Simulation summary

With GGA-PBEsol, we obtain for the (001) surface of CoTa2O6 (P42/mnm) (4.5 Å film) an electron affinity of 7.6 eV.